Calculations on PtTiO4 [I41md] with r2SCAN meta-GGA yield a DOS effective mass md* of the conduction band of 1.6 mₑ, a NC (300 K) of 5.2e+19 cm⁻³, an energy distance from the lowest conduction band to the next of 0.25 eV, a hole effective mass of 1.6 mₑ, a hole density-of-states effective mass of 2.4 mₑ and a Nv at 300 K of 9.2e+19 cm⁻³.
Calculations on tetragonal SrLaRh5As2 [P4/mmm] with r2SCAN meta-GGA yield an electric field gradient Vzz at Sr of -7.29 ×10²¹ V/m², a ηQ(Sr) of 0.00, a Sr quadrupolar coupling magnitude of 53.8 MHz, a highest-frequency Sr NQR line of 8.96 MHz, an electric field gradient Vzz at La of -5.41 ×10²¹ V/m² and a ηQ(La) of 0.00.